DFT results

orthorhombic BaO6Ta2 (No. 55) was studied in DFT-HSE06, where its theoretical least direct gap equals 5.08 eV. Measurements on BaO6Ta2 (tetragonal, P4/mbm) find a band gap of 3.8 eV.